DFT results

| Compound | Space group | Method | Rigidity modulus [GPa] | Young's modulus E [GPa] |
|---|---|---|---|---|
| B22 P3 S4 | #164 | r2SCAN meta-GGA | 52 | 125 |
| Be1 Ga2 Hf1 | #123 | DFT (PBEsol) | 90 | 218 |
| cubic Ti3Sb | - | r2SCAN meta-GGA | 64 | 164 |
| CuMo2O7 | C2 | r2SCAN meta-GGA | 38 | 98 |
| Ca3 Nb2 O12 Ta4 | #25 | r2SCAN meta-GGA | 91 | 233 |
| As2 Ga4 O11 | #1 | r²SCAN+D4 | 24 | 63 |
| Al1 Be1 N1 O3 Si1 | #11 | DFT (PBEsol) | 83 | 216 |
| Bi2 K3 Sn1 | #63 | r²SCAN+rVV10 | 19 | 45 |
| NbRe2B | Cmcm | r2SCAN meta-GGA | 184 | 464 |
| C14 La4 Sr3 | #71 | r2SCAN meta-GGA | 33 | 88 |
| O8 Sr3 Ti3 | #51 | r2SCAN meta-GGA | 88 | 221 |
| Au2 O4 Zn1 | #12 | r2SCAN meta-GGA | 37 | 104 |